Q: What does r²SCAN give for Pt2SiGe [Pmc21]?
A: The DOS near EF (about ±0.2 eV) is 0.218 states/eV per atom.

Task: estimate the GGA-PBE result for Fe2 Mo2 N1 [P4/mmm, tetragonal].
Answer: magnetization M 0.2 Bohr magnetons per atom

Q: What does CHGNet 0.3.0 (machine-learned potential) give for Ni3 Ru1 [Pmmn, orthorhombic] (+2.25% shear strain between [001] and [100])?
A: The energy relative to the unstrained structure is 0.837 meV/atom and the shear stress component is 1.104 GPa.

Task: estimate the r²SCAN result for TlCrS2 [R3m].
Answer: magnetization M 0.7 Bohr magnetons per atom
Experimentally, TlCrS2 (phase not stated) has a saturation moment per atom of 0.497 μB (powder, 3 K).